DFT results

HSE06 predicts that the Ni-Cu-Ga compound Ni2CuGa4 [I4/mmm, #139] (remark: without LO-TO splitting) has a highest zone-center phonon frequency of 264 cm⁻¹.